Q: What does r²SCAN+rVV10 give for NaCl-type Al₀.₇₅Sc₀.₂₅N with zinc substituting for 2.08% of the cations and oxygen for 2.08% of the anions (stress-free, one quasi-random Al35Sc12ZnN47O cell) (remark: not checked against measurements)?
A: The lattice constant a is 4.175 Å.

Q: What does optB88-vdW on rev-vdW-DF2 geometries give for an ordered monolayer of the carboxylic acid C12H22O2 (R-COOH → RCOO* + H*, R = undec-10-enyl, H* on a surface anion) on bare monoclinic HfO2(-111) (remark: this kind of calculation missed its lab check)?
A: The packing density with the lowest energy per molecule (out of 2.29 and 4.58) is 2.29 molecules/nm².

Q: What does ωB97M-V/SMD//B3LYP-D4 give for the combined attack of HF and H₃O⁺ on an InF₂(H₂O)-OIn(OH)₂(H₂O) cluster representing In₂O₃ with In–O bond rupture in aqueous medium (3 further explicit waters, etchant at 1 mol/L, its parts already together, an alternative to the lowest path found, a path on which the metal first binds the new group) (remark: this method missed its lab check; the metal has fewer neighbors than in many solids, so may react far more easily than its film; the metal may hold too few waters; ωB97M-V's barriers on metals are below measured ones; forms with a further bridge, which can be much lower, were left out)?
A: The Gibbs energy barrier at 25 °C (largest rise from the reactants or any minimum reached first) is 70.7 kJ/mol.

Q: What does r²SCAN+rVV10 give for MgCp2 adsorbed on bare CoSi2(111), ending in a Si-Co-Si trilayer (coverage 0.91 per nm², intact) (remark: not checked against measurements; partly dissociated, with a bond stretched by over 18%)?
A: The adsorption energy (negative if bound) is -1.40 eV.

Task: estimate the r²SCAN+rVV10 result for one Mo atom on defect-free freestanding single-layer 1T-HfS₂ (where it lands).
Answer: Bader charge of Mo 0.71 e, Hirshfeld moment of Mo 0.00 μB, net spin moment 0 μB, shortest Mo-S distance 2.31 Å and shortest Mo-Hf distance 2.94 Å

Q: What does HSE06 on r²SCAN+rVV10 geometries give for antipolar Pbca-HfO₂ with 3.12% of the host cations replaced by lanthanum and 3.12% by niobium (stress-free, one quasi-random Hf30LaNbO64 cell) (remark: not checked against measurements)?
A: The highest filled level relative to the polar Pca21 phase's (aligned at the anions) is -0.04 eV and the lowest empty level relative to the polar Pca21 phase's (aligned at the anions) is 0.00 eV.

Task: estimate the RPBE ΔSCF on r²SCAN+rVV10 geometries result for an N atom (bonded to C and N, and to Ti of the surface) of intact adsorbed 1,2,4-triazole on bare TiN(100) (coverage 0.86 per nm²) (remark: its lab check passed, but had no case like this).
Answer: core-level N 1s binding energy (from the Fermi level, calibrated to one measured line) 400.30 eV and core-level N 1s binding-energy shift (relative to the substrate's own line) 3.08 eV

Q: What does PBEsol ΔSCF on r²SCAN+rVV10 geometries give for a Cl atom (bonded to Al, and to Ru of the surface; one of 2 alike) of intact adsorbed AlCl3 on clean (110) surface of RuAl (coverage 1.00 per nm²) (remark: its lab check passed, but had no case like this; at best metastable, as a reacted form is lower)?
A: The core-level Cl 2p3/2 binding energy (from the Fermi level, calibrated to one measured line) is 198.92 eV.

Task: estimate the ωB97M-V//ωB97X-D3(BJ) result for gaseous Ga(OH2)⁻ (triplet, in loosely held pieces, anion of: aquagallium) (remark: the singlet is spin-contaminated, so the true gap is probably about twice this).
Answer: electronic energy of the singlet relative to the triplet 0.15 eV

Task: estimate the r²SCAN + Boltzmann transport with a constant relaxation time result for MgNi2Sn (Fm-3m) (r2SCAN structure) (remark: this method missed its lab check on Hall coefficients for a constant mean free path).
Answer: ordinary weak-field Hall coefficient at 295 K (negative if electron-like) 0.352 ×10⁻¹⁰ m³/C

Q: What does r2SCAN give for a Si vacancy with added 4 H near the interface of nitrided SiO2 on 4H-SiC(11-20) (2.2 Å into the 4H-SiC from interface 1) (remark: one site in one model; the defect moves or rebonds away from this site; includes a wider rearrangement of the stack; not checked against measurements)?
A: The binding energy (positive if bound) relative to 4 separate atoms of interstitial H 6.8 Å into the 4H-SiC (Fermi level at mid-gap of 4H-SiC) is 15.99 eV.

Task: estimate the LAK on r²SCAN geometries result for an O atom (bonded to 2 In and 1 Zn at 1.94 to 2.11 Å) in InGaZnO₄ in a low-density amorphous state at 4.75 g/cm³ (defect-free, quenched sample 6) (remark: such values missed their lab check; a learned potential made the glass).
Answer: quadrupole coupling C_Q of ¹⁷O 5.17 MHz

Task: estimate the r²SCAN on HSE06 geometries result for a substitutional Cr impurity at the Ga site in wurtzite gallium nitride (P6₃mc, hexagonal) (charge 0, spin 3/2, about C1 symmetry, nucleus: N with 3 Ga at 1.95 Å and 1 Cr at 1.96 Å, 1.96 Å from the atom with the most spin).
Answer: quadrupole coupling eQVzz/h of ¹⁴N -0.30 MHz and net spin on the atom (in its Voronoi cell) 0.008 electrons

Q: What does rev-vdW-DF2 give for the band of the symmetric Si-H stretch of SiH3 bonded to Si (one mode per cell) at the reacting site after the step SiH4(g) → SiH3* + H* (at the two atoms of one dimer (bare Si and bare Si)) on clean Si0.75Ge0.25(001)-2×1 (2.4 nm² cell) (remark: the product may have lower forms)?
A: The mean length of the stretching bonds is 1.499 Å.

Task: estimate the DLPNO-CCSD(T)/CBS//B3LYP-D4 plus ωB97M-V/SMD solvation result for the aqueous cleavage of the Si-Si bond of SiH3-SiH3 (a cluster model of silicon) by HF with HCl (3 further explicit waters, etchant at 1 mol/L, its parts already together, direct path with no adduct) (remark: this method missed its lab check).
Answer: Gibbs energy barrier at 25 °C (largest rise from the reactants or any minimum reached first) 118.5 kJ/mol and log10 of the Eyring rate per bond in s⁻¹ (25 °C, 1 mol/L of preassociated etchant) -8.0

Task: estimate the transition-state theory on ωB97M-V//r²SCAN+rVV10 result for the reaction N-[C3H7Cl2Si]* + Hf(NMe2)4 → N-Hf(NMe2)3* + [C3H7Cl2Si]NMe2 (Hf(NMe2)4 = tetrakis(dimethylamido)hafnium) at a full inhibitor layer of trichloro(propyl)silane (bound by Si(nPr)Cl3 + H* → SiC3H7Cl2* + HCl; 2.6 per nm²), less one molecule per cell, on amorphous Si3N4 with 4.3 NH2 and 4.3 NH per nm² (1.16 nm² cell, gas at 10 Pa) (remark: not checked against measurements; a higher saddle may lie on the way; from a constrained structure, not a true saddle; its edge-sharing tetrahedra may be unusually reactive; one patch of a glass that a learned potential made; the separated products may be too high; the slab has a lower form; with estimated vibrations).
Answer: log10 of the net rate per site in s⁻¹, ignoring competing reactions (150 °C) -28.1, log10 of the net rate per site in s⁻¹, ignoring competing reactions (250 °C) -24.1 and log10 of the net rate per site in s⁻¹, ignoring competing reactions (350 °C) -21.3

Task: estimate the r²SCAN with half a core hole result for an O atom (neighbours Ga at 1.82 Å (which has 4 O), Ga at 1.88 Å (5 O), Ga at 1.97 Å (6 O)) in amorphous-phase Ga₂O₃ (defect-free, quenched sample 2, 1 eV broadening, energy scale calibrated to ZnO's measured peak) (remark: not checked against measurements; a learned potential made the glass).
Answer: peak cross-section of the O K-edge absorption (1st of 3 peaks) 1.33 Mb, peak cross-section of the O K-edge absorption (2nd of 3 peaks) 0.98 Mb and peak cross-section of the O K-edge absorption (3rd of 3 peaks) 0.71 Mb

Task: estimate the BEEF-vdW on rev-vdW-DF2 geometries result for an ordered monolayer of the alcohol C18H38O (R-OH → RO* + H*, R = octadecyl, H* on a surface anion) on WO₃(001) (monoclinic, clean surface) (1.84 molecules per nm², 1 per cell) (remark: not checked against measurements; protons moved, so the layer isn't quite the equation's product).
Answer: reaction energy per molecule (from the uncoated surface and the gas, negative if favourable) -1.90 eV

Task: estimate the PBE0-D3(BJ)//ωB97X-D3(BJ) result for the gas-phase ion-pair formation e⁻ + InCl3(NCMe) → InCl3⁻ + MeCN⁺ + e⁻ (NCMe: acetonitrile) (remark: not checked against measurements).
Answer: thermochemical threshold energy at 0 K 10.26 eV

Task: estimate the ωB97M-V//ωB97X-D3(BJ) result for the gas-phase ion-pair formation e⁻ + SiF4(NMe3) → SiF4⁻ + NMe3⁺ + e⁻ (remark: not checked against measurements).
Answer: thermochemical threshold energy at 0 K 8.62 eV

Q: What does harmonic transition-state theory on rev-vdW-DF2 give for SiH₃SiHSiH₃* → SiH₃SiH* + SiH₃* on TiSi₂(021) (C49, Si-term., a < c < b) (remark: this method missed its lab check on barriers; the saddle has no imaginary mode on a rigid slab)?
A: The log10 of the forward rate constant in s⁻¹ (200 °C) is 9.1, the log10 of the forward rate constant in s⁻¹ (300 °C) is 9.7, the log10 of the forward rate constant in s⁻¹ (400 °C) is 10.2 and the log10 of the backward rate constant in s⁻¹ (300 °C, per site at unit coverages) is 4.8.

Task: estimate the HSE06 result for a substitutional Co impurity at the Al site in alpha-aluminum oxide (R3̄c, rhombohedral) (remark: less sure for a partly filled d or f shell; the host's gap may be too narrow; this method missed its lab check).
Answer: transition level above valence band (+1/0) 1.11 eV, transition level below conduction band (+1/0) 7.00 eV, transition level above valence band (0/-1) 3.23 eV, transition level below conduction band (0/-1) 4.88 eV, transition level above valence band (-1/-2) 6.84 eV and transition level below conduction band (-1/-2) 1.27 eV

Q: What does scalar-relativistic PBE0 give for an isolated Ga⁰–Pt⁰ atom pair (lowest electronic state found, relative to the separate atoms) (remark: not checked against measurements; lacks spin-orbit coupling, which matters here)?
A: The interaction energy (1.6 Å apart) is 7.401 eV, the interaction energy (1.8 Å apart) is -0.097 eV and the interaction energy (2 Å apart) is -2.799 eV.

Task: estimate the PBEsol result for wurtzite AlN with Zn on 25% of the cation sites and Ta on 12.5% of the cation sites (stress-free, one quasi-random Al30Zn12Ta6N48 cell, lowest unconstrained path found for polarization reversal in 48 formula units) (remark: not checked against measurements).
Answer: switching barrier 69.7 meV per formula unit